the reaction 3 Rh(acac)3(g) + 4 SiH4(g) → Rh3Si4(s) + 9 CH3CCH(g) + 9 CH2CO(g) + 7/2 H2(g) + 9 H2O(g), acac: acetylacetonate by ωB97M-V with measured sublimation enthalpies and rev-vdW-DF2's formation energy of the solid (remark: this method missed its lab check) => change in enthalpy on reaction, ΔH, at 298 K 17.78 eV
cubic indium monoarsenide (F-43m, No. 216), sulfur incorporated on the arsenic sublattice, in the growth that favours it most, with chemical potentials relative to the elements of -1.41 eV for S and -0.72 eV for As by r²SCAN+rVV10 with HSE06 band edges + a hydrogenic model with r²SCAN's band mass (remark: not checked against measurements) => energy of formation for net charge 0 with the electron chemical potential at the VBM 0.02 eV
amorphous In-Ga-Zn oxide (In:Ga:Zn = 10:1:1), O atom (bonded to 3 In and 1 Zn; 3.48 Å from the defect) at interstitial H (charge -1; as a hydroxyl; nearest metals In at 2.6 Å, In at 2.6 Å, In at 2.6 Å, In at 2.7 Å and In at 3.4 Å) by HSE06 on r²SCAN geometries (remark: such values missed their lab check; a learned potential made the glass; it may ionize in a larger cell; metals trap two of the electrons, and in HSE06 such forms are almost never as stable as charge +1) => C_Q(¹⁷O) 1.92 MHz
Ge•(O₂Ge) dangling bond near the Ge(001)/GeO2 boundary in interface model 2, 1.2 Å into the amorphous GeO2 from interface 1 by hybrid DFT (HSE06) (remark: one site in one model; this method missed its lab check) => isotropic 73Ge hyperfine splitting constant of the atom bearing the most spin density, in the 0 charge state -306.3 MHz
amorphous Ir80Si20, melt-quenched by r²SCAN on PBEsol geometries (remark: a learned potential made the glass) => DOS at the Fermi level 0.77 states/(eV atom)
O dopant in an interstitial position at the Σ5 [001](310) symmetric tilt grain boundary in RuAl of CsCl type, one solute atom per 0.84 nm² by RPBE (remark: not checked against measurements) => interstitial segregation energy from bulk RuAl at the lowest-energy segregation site (negative if exothermic) -1.73 eV
fcc Cu(111) slab with one O adsorbate atom per surface supercell, 89 Å² surface cell by PBEsol + Boltzmann transport (remark: the same calculation in r2SCAN missed its lab check) => diffuse scattering fraction 1 - p (0 for specular scattering) 0.447, resistivity size-effect coefficient per surface, Δρ × t, thick-film limit 5.17 μΩ cm nm, diffuse electron scattering cross section per defect 21.8 Å², rise in ρd above the clean-surface value, normalised to one defect per nm² 2.52 μΩ cm nm
rhombohedral germanium(II) telluride (R3m, No. 160), polar rhombohedral structure, in tension along [0001], other stresses relaxed by RPBE (remark: not checked against measurements; the functionals may not fail in the same way) => critical engineering strain ε_c at peak tensile stress 8.8 %